Simulation summary

[r²SCAN+rVV10] Sc5AsTe5 (C2/m): E_f = -1.45 eV/atom